First-principles data

fluorite TiO₂ by PET-OMAD-S (machine-learned potential) -> energy relative to the Pbcn structure 235.8 meV/atom
W₂C (Pnnm) by PBE (remark: doubtful: it includes the strain energy of another functional's geometry) -> energy relative to the Pbcn structure 5.17 meV/atom